[PBEsol] cubic Mo3 Sb1 (Pm-3n, No. 223), compare: elements: volume calculated with the PBEsol functional = 16.20 A^3/atom, E_f (PBEsol) = 0.069 eV per atom
[r2SCAN] monoclinic As7 Te2 Zn12(011) surface (C2/m, No. 12) (remark: perhaps lowered by a distortion): specific surface energy = 0.38 J m-2
[r2SCAN] trigonal Hf1 O2 Sc1 (P-3m1, No. 164): area-averaged γ of the equilibrium crystal shape (ECS) = 0.75 J m-2, proportion of the equilibrium particle surface occupied by the dominant facet type = 64 %, Wulff shape flatness = 3.36, elongation of the crystal's equilibrium form = 1, sphericity of the equilibrium crystal shape = 0.70, formation energy of a 5 nm nanoparticle = -2.892 eV per atom
[r2SCAN] triclinic Ba4 Mg3 Na8 O32 P8 Zn1 (P-1, No. 2), Na self-interstitial: relaxation volume of one Na interstitial = 62.0 Å^3
[r2SCAN+U] Ba16V7MoF48 (P-1): average volume per atom = 17.3 A^3/atom
[r2SCAN] orthorhombic Co1 Hf1 Si1 (Pnma, No. 62): G = 106 GPa, Young's modulus (Y) = 266 GPa
[r2SCAN] tetragonal Ac1 Ga1 Ni1 (P4/nmm, No. 129): E_form = -0.48 eV per atom
[HSE06] orthorhombic Ba1 Bi1 O3 (Pnnm, No. 58): calculated band gap = 1.03 eV
[PBEsol against the same mixture relaxed again] tetragonal Cr2 La3 N6 (I4/mmm, No. 139), compare: mixture: PBEsol energy relative to the mixture of competing phases = 14 meV atom⁻¹
[r2SCAN+rVV10] hexagonal SnH6C2P2O6 (P6_3, No. 173): magnetic moment per atom = 0.00 μB per atom
[revTPSS] cubic As6 Mg4 Rh7 (Im-3m, No. 229), He in an interstitial position (remark: in a cell of 17 atoms): interstitial helium binding energy = -2.21 eV, relaxation volume of one He interstitial = 6.1 Å^3
[the study of doping limits (r2SCAN+rVV10, against HSE06's band edges)] hexagonal S1 Se1 W1 (P-6m2, No. 187): E_F − E_V at the p-type doping limit = -1.96 eV, n-type doping limit below the conduction band minimum = -1.40 eV